DFT results

Ge4Se3S [P-1, no. 2], C replacing Ge (C_Ge), atomically ordered alloy, substitution at the 2i Wyckoff site, 3 neighbouring Se atoms, average site–Se distance 2.55 Å
functional: DD-RSH-CAM
distance from the C atom to its nearest neighbour, Se (charge +2): 1.85 Å
displacement of the C atom from the lattice site (charge +2): 1.25 Å
distance from the C atom to its nearest neighbour, Se (charge +1): 1.90 Å
displacement of the C atom from the lattice site (charge +1): 1.05 Å
distance from the C atom to its nearest neighbour, Se (charge 0): 2.01 Å
displacement of the C atom from the lattice site (charge 0): 0.64 Å

wurtzite CdSe, C at an interstitial site (C_i)
functional: r²SCAN+rVV10
distance from the C atom to its nearest neighbour, Se (charge +3): 1.90 Å
distance from the C atom to its nearest neighbour, Se (charge +2): 1.68 Å

2H-WSe2, C at an interstitial site (C_i)
functional: r²SCAN+rVV10
distance from the C atom to its nearest neighbour, Se (charge +1): 1.81 Å
distance from the C atom to its nearest neighbour, Se (charge 0): 1.83 Å
distance from the C atom to its nearest neighbour, Se (charge -1): 1.84 Å
distance from the C atom to its nearest neighbour, Se (charge -2): 1.87 Å

an adatom of C on free-standing monolayer InSe
functional: hybrid DFT (HSE06)
remark: the same atoms are lower as another defect; such sites, shapes and spins missed their lab check
distance from the C atom to its nearest neighbour, Se (charge -1): 1.89 Å
Bader charge of the C atom (charge -1): -0.82 e